Computed values

the aqueous cleavage of the Si-Si bond of Si(OH)2-Si on an edge of a ten-atom cage cut from silicon and capped with H, as on a (100) face (a cluster model of silicon) by HF, 3 further explicit waters, etchant at 1 mol/L, associative path
functional: ωB97M-V/C-PCM//B3LYP-D4
remark: this method missed its lab check; the change with temperature is unreliable; the vibrations don't confirm a saddle
common logarithm of the transition-state theory (TST) rate per bond per second in 1 molar etchant at 80 °C: 0.7

amorphous phase of In-Ga-Zn-O with 4:2:3 cation stoichiometry, H on metal at an O vacancy holding two H (charge +2)
functional: LAK on r2SCAN geometries
remark: such values missed their lab check, which had only other elements; a learned potential made the glass
unsigned quadrupolar coupling C_Q of the ²H nucleus, average of 6 sites: 0.052 MHz
minimum magnitude of the ²H quadrupolar coupling constant C_Q over 6 sites: 0.027 MHz
max. absolute ²H QCC (C_Q, 6 sites): 0.076 MHz
spread (1 s.d.) in the absolute value of the nuclear quadrupole coupling constant C_Q of ²H among 6 sites: 0.021 MHz

an adlayer of CHC on Pt(111), 1.29 nm² cell
functional: optB88-vdW//rev-vdW-DF2
remark: the surface itself rearranges; at best metastable in rev-vdW-DF2; may be far too high, as forms that rebuild the surface were set aside
average formation energy per adsorbate with respect to CH4 and H2 gases, 7.0 adsorbates/nm²: 3.44 eV
average formation energy per adsorbate with respect to CH4 and H2 gases, 7.8 adsorbates/nm²: 3.74 eV

NH3_ads + I_ads → NH2_ads + HI_ads on Mo2N(001) (β phase, Mo/N-terminated)
functional: RPBE//rev-vdW-DF2
remark: the program warned about an electronic state
E_a relative to separately adsorbed reactants: 2.27 eV

gas-phase ion-pair formation e⁻ + GaMe2(iPr) → GaMe(iPr)⁺ + CH3⁻ + e⁻
functional: B2GP-PLYP-D3(BJ)//ωB97X-D3(BJ)
remark: not checked against measurements
minimum energy thermochemically required for the reaction at 0 K: 8.93 eV

W vacancy next to an sulfur vacancy in free-standing monolayer 2H-WS2
functional: HSE06
remark: a charge is only barely stable
ground-state charge for electron chemical potential at midgap: 0.00 e
maximum stable charge state: 0.00 e
stable charge state, min.: -2 e

unsupported (110) thin film of fluorite-structured CeO2 (Fm-3m) with 8 cation layers, with 2 × (O replaced by 2 F) on each face per 42 Å² cell
functional: r2SCAN+rVV10
remark: not checked against measurements
percentage change from bulk in the separation of cation layers 1 and 2 (labelled from the surface inwards, mean of upper and lower faces): 0.9 %
percentage change from bulk in the separation of cation layers 2 and 3 (labelled from the surface inwards, mean of upper and lower faces): -0.6 %
percentage change from bulk in the separation of cation layers 3 and 4 (labelled from the surface inwards, mean of upper and lower faces): 0.4 %
percentage change from bulk in the separation of cation layers 4 and 5 (labelled from the surface inwards, mean of upper and lower faces): -0.3 %

the gas-phase dissociative ionization e⁻ + CuHF → CuH⁺ + F + 2 e⁻
functional: B2GP-PLYP-D3(BJ)//ωB97X-D3(BJ)
remark: not checked against measurements
minimum energy thermochemically required for the reaction at 0 K: 12.83 eV

amorphous TiO2 with 4.1 OH per nm², tetrakis(dimethylamido)hafnium adsorbed on a full inhibitor layer of ethanol (bound by EtOH + OH* → C2H5O* + H2O; 4.1 per nm²), less one molecule per cell,, 1.46 nm² cell
functional: transition-state theory on rev-vdW-DF2//r2SCAN+rVV10
remark: not checked against measurements; one patch of a glass that a learned potential made; with estimated vibrations
Arrhenius activation energy of molecular desorption at 250 °C: 1.27 eV
log10 of the molecular desorption rate constant in s⁻¹ at 150 °C: 7.8
log10 of the molecular desorption rate constant in s⁻¹ at 250 °C: 10.7
log10 of the molecular desorption rate constant in s⁻¹ at 350 °C: 12.7

zirconium vacancy in amorphous ZrB2, mean over sites
functional: RPBE on r2SCAN geometries
remark: not checked against measurements; a learned potential made the glass; sites were chosen for an easy hop of the host's atom
vacancy formation energy with μ_Zr = E_bulk(Zr): 3.92 eV

Hf on Zr's site in free-standing monolayer 1T-ZrS2
functional: r2SCAN+rVV10
remark: not checked against measurements
formation energy when neutral (from hcp Hf and hcp Zr): -0.01 eV

CH3CO* → CH3* + CO* on Ru(10-15)
functional: r2SCAN+rVV10//rev-vdW-DF2
remark: not checked against measurements
ΔE_rxn (species adsorbed separately): -0.82 eV